Calculated properties

| Crystal | Space group | System | Functional | Result |
|---|---|---|---|---|
| ErNi2Ge2 | No. 139 | - | LDA+U | density of states within about 0.2 eV of the Fermi level 0.784 states/eV per atom; spin polarisation near the Fermi level -15.80 %; largest spin moment on one atom 2.936 μB |
| MgZrSb | - | (001) slab, about 7 Å thick (on the ordered crystal's own axes), with Y for the outermost Mg | r2SCAN meta-GGA | density of states within about 0.2 eV of the Fermi level 0.782 states/eV per atom |
| rhenium trioxide | No. 191 | (10-10) face, 6.2 Å film | vdW-DF-cx | density of states within about 0.2 eV of the Fermi level 0.325 states/eV per atom |
| Y3GaSe2 | No. 71 | (010) face, 5.7 Å film | r2SCAN meta-GGA | density of states within about 0.2 eV of the Fermi level 0.314 states/eV per atom |